First-principles data

Task: estimate the EAM (force field) result for MoSi2-type Au2Al [I4/mmm] (+1.6% uniaxial strain along [110]).
Answer: mean atomic volume 17.5 A^3/atom

Q: What does PBEsol give for Li4SrSb2 [R-3m]?
A: The mean atomic volume is 22.5 A^3/atom.

Q: What does r²SCAN give for Zn3SSe2 [Imm2]?
A: The mean atomic volume is 21.6 A^3/atom.

Q: What does PBEsol give for tetragonal ordered GaP0.2As0.8 [I-4m2, No. 119]?
A: The mean atomic volume is 22.1 A^3/atom.